Computed values

crystal & symmetry & case & functional & result \\
\hline
Mg$_4$GaSn (1 0 1) & No. 123 & 11.4 Å thin film & r2SCAN & mean distance to the nearest neighbour 2.790 Å; distance between the film's outermost nuclei 9.132 Å; shortest distance between two atoms 2.720 Å \\
TlCrO$_2$Cl$_2$ & No. 25 & 2D form, 1L nanosheet & r²SCAN+rVV10 & mean distance to the nearest neighbour 2.200 Å; height between the outermost atoms 5.609 Å; lattice constant a 3.387 Å; lattice constant b 3.959 Å \\
NbSi (0 0 1) & No. 198 & 5.0 Å thin film & r2SCAN & mean distance to the nearest neighbour 2.604 Å; distance between the film's outermost nuclei 3.002 Å; shortest distance between two atoms 2.594 Å \\
HfPt$_2$ (1 0 0) & No. 139 & 8.6 Å thin film & r2SCAN & mean distance to the nearest neighbour 2.711 Å; distance between the film's outermost nuclei 6.667 Å; shortest distance between two atoms 2.629 Å \\
Sr$_2$RhGa$_6$ (10-10) & No. 164 & 20.8 Å thin film & PBEsol & mean distance to the nearest neighbour 2.686 Å; distance between the film's outermost nuclei 19.40 Å; shortest distance between two atoms 2.503 Å \\
kermesite (Sb$_2$OS$_2$) & No. 2 & 2D form, 1L nanosheet & r²SCAN+D3(BJ) & mean distance to the nearest neighbour 2.276 Å; height between the outermost atoms 3.332 Å; lattice constant a 8.160 Å; lattice constant b 11.03 Å \\
ordered MgZr$_{0.5}$Ti$_{0.5}$ & - & (110)-oriented slab, thickness ≈ 8 Å, Ag substituted for the outermost Mg & PBEsol & mean distance to the nearest neighbour 2.766 Å; height between the outermost atoms 6.245 Å; distance from a replaced site to the nearest atom of the rest of the film 2.710 Å \\
FeAs$_4$ (0 0 1) & No. 12 & 13.9 Å thin film & PBEsol & mean distance to the nearest neighbour 2.313 Å; distance between the film's outermost nuclei 12.36 Å; shortest distance between two atoms 2.277 Å \\
TlI$_3$ (0 0 1) & No. 62 & 19.1 Å thin film & HSE06 & mean distance to the nearest neighbour 3.055 Å; distance between the film's outermost nuclei 19.66 Å; shortest distance between two atoms 2.788 Å \\
D019 MoIr$_3$ (10-10) & - & 4.7 Å thin film & r2SCAN & mean distance to the nearest neighbour 2.643 Å; distance between the film's outermost nuclei 2.948 Å; shortest distance between two atoms 2.635 Å \\
Ca$_3$Zn$_2$Ge$_4$ (1 1 0) & No. 12 & 11.7 Å thin film & r2SCAN & mean distance to the nearest neighbour 2.685 Å; distance between the film's outermost nuclei 10.70 Å; shortest distance between two atoms 2.494 Å \\
MgTi$_3$O$_6$ & - & (11-20)-oriented slab, thickness: approx. 8 Å, indexing: ordered cell, substitution: C for outermost O & PBEsol & mean distance to the nearest neighbour 1.837 Å; height between the outermost atoms 7.036 Å; distance from a replaced site to the nearest atom of the rest of the film 1.914 Å \\
CsCuCoS2 & I-4m2 & (100) surface, 5.7 Å film & PBEsol & mean distance to the nearest neighbour 2.430 Å; distance between the film's outermost nuclei 4.502 Å; shortest distance between two atoms 2.098 Å \\
RuNi (11-20) & No. 156 & 5.2 Å thin film & PBEsol & mean distance to the nearest neighbour 2.435 Å; distance between the film's outermost nuclei 3.834 Å; shortest distance between two atoms 2.385 Å \\
Ni$_3$AgSn$_3$ (0 1 0) & No. 8 & 8.2 Å thin film & r2SCAN & mean distance to the nearest neighbour 2.525 Å; distance between the film's outermost nuclei 6.333 Å; shortest distance between two atoms 2.407 Å \\
CsCuBr$_3$ (1 0 0) & No. 139 & 3.7 Å thin film & r2SCAN & mean distance to the nearest neighbour 2.563 Å; distance between the film's outermost nuclei 3.329 Å; shortest distance between two atoms 2.209 Å \\
Si4C3Ge & Pmc21 & (110) surface, 8.6 Å film & HSE06 & mean distance to the nearest neighbour 1.912 Å; distance between the film's outermost nuclei 7.227 Å; shortest distance between two atoms 1.765 Å \\
Nb2Mo2O11 & R-3m & sheet, 2 layers & HSE06+D3 & mean distance to the nearest neighbour 1.791 Å; height between the outermost atoms 17.64 Å; mean spacing of the layers 8.549 Å \\
LiSrBi (1 0 0) & No. 129 & 9.6 Å thin film & PBEsol & mean distance to the nearest neighbour 2.951 Å; distance between the film's outermost nuclei 7.274 Å; shortest distance between two atoms 2.733 Å \\
SrNiAl$_2$ (11-20) & No. 160 & 6.3 Å thin film & r2SCAN & mean distance to the nearest neighbour 2.562 Å; distance between the film's outermost nuclei 5.100 Å; shortest distance between two atoms 2.366 Å \\
La$_2$Rh$_2$In (1 0 0) & No. 127 & 11.4 Å thin film & r2SCAN & mean distance to the nearest neighbour 2.718 Å; distance between the film's outermost nuclei 10.48 Å; shortest distance between two atoms 2.632 Å \\
Mg$_2$Sc$_3$Pd$_4$ & - & (0001)-oriented slab, thickness: approx. 9 Å, indexing: ordered cell, substitution: Y for outermost Sc & PBEsol & mean distance to the nearest neighbour 2.763 Å; height between the outermost atoms 7.669 Å; distance from a replaced site to the nearest atom of the rest of the film 2.844 Å \\
MgNiN (1 1 0) & No. 123 & 6.6 Å thin film & PBEsol & mean distance to the nearest neighbour 1.901 Å; distance between the film's outermost nuclei 4.588 Å; shortest distance between two atoms 1.770 Å \\
Hf$_2$N$_2$O (0 1 0) & No. 11 & 6.8 Å thin film & HSE06 & mean distance to the nearest neighbour 2.000 Å; distance between the film's outermost nuclei 5.850 Å; shortest distance between two atoms 1.928 Å \\